DFT results

MnFePd2 (P4/mmm) by DFT-PBEsol (remark: not the ground state) -> net magnetic moment μ 1.89 μB per atom
LuCoSn4 (Cmmm) by DFT-PBE -> net magnetic moment μ 0.00 μB per atom
rhombohedral NiBi$_{2}$SiO$_{6}$ (R3, rhombohedral) by PBE+U -> net magnetic moment μ 0.20 μB per atom
tetragonal TiNbO$_{4}$ (I$\bar{4}$m2, tetragonal), (001)-plane biaxial strain: +1.2% by vdW-DF -> net magnetic moment μ 0.11 μB per atom
monoclinic RuMn$_{3}$O$_{8}$ (Pm, monoclinic), +1.6% uniaxial deformation along [100], cell otherwise fixed by DFT-PBE (remark: not the ground state; doubtful) -> net magnetic moment μ 0.58 μB per atom
tetragonal LuCr$_{4}$Al$_{8}$ (I4/mmm, tetragonal) by DFT-PBE -> net magnetic moment μ 0.00 μB per atom
Co2SnWO7 (Cm) by DFT-PBE -> net magnetic moment μ 0.55 μB per atom
tetragonal SrMgVO$_{4}$ (I4mm, tetragonal) by optB88-vdW -> net magnetic moment μ 0.12 μB per atom